Computed values

Sb4Te3 (C2/m), Pb substituting for Sb (site 4 of 4), 1 in 24 by HSE06+D3(BJ) => substitution energy E_sub -0.61 eV
rhombohedral I6 Rb1 Sc1 Tl2 (No. 146), Pb_Tl (site 1 of 2), 1 in every 6 substituted by HSE06 (remark: doubtful: it includes the strain energy of another functional's geometry) => substitution energy E_sub 1.42 eV
tetragonal Ca1 Ge2 Pd4 (No. 136), Ag_Pd, 1 in every 16 substituted by MS0 (remark: doubtful: it includes the strain energy of another functional's geometry) => substitution energy E_sub 0.96 eV
monoclinic S3 Te5 Zn8 (No. 6), Al_Zn (site 6 of 8), 1 in every 16 substituted by PET-MAD-S 1.6 (machine-learned potential) => substitution energy E_sub 0.15 eV
c-hafnium(IV) nitride, Ni_Hf, 1 in every 12 substituted by HSE06 => substitution energy E_sub 7.38 eV
MoSi2-type Cr2Al, vanadium dopant on an aluminum site, 1 in every 9 substituted by HSE06 => substitution energy E_sub 0.01 eV
orthorhombic B2 K3 O6 Y1 (No. 58), Cl_O (site 2 of 2), 1 in every 24 substituted by PBEsol => substitution energy E_sub 4.61 eV
monoclinic Ag2 Co2 Cu3 (No. 8), Au_Ag (next to 4 Ag, 5 Co and 3 Cu), 1 in every 10 substituted by HSE06 (remark: doubtful: it includes the strain energy of another functional's geometry) => substitution energy E_sub -0.86 eV
orthorhombic B4 La2 Rh5 (No. 69), Co_Rh (site 1 of 3), 1 in every 15 substituted by PBEsol => substitution energy E_sub 0.81 eV
rhombohedral As3 Te4 Y8 Zn1 (No. 166), Si_As, 1 in every 6 substituted by r2SCAN+rVV10 => substitution energy E_sub 1.84 eV
Mg2Au9Zn (P4/mmm), Ga substituting for Au (site 1 of 4), 1 in 18 by WC (remark: doubtful: it includes the strain energy of another functional's geometry) => substitution energy E_sub -0.11 eV
orthorhombic Al4 Cu1 Pd1 Y2 (No. 38), Zn_Al (12-fold site), 1 in every 16 substituted by HSE06 => substitution energy E_sub 0.44 eV